Calculated properties

When LT-LCO is calculated with r²SCAN, the magnetic moment is 0.00 μB per atom.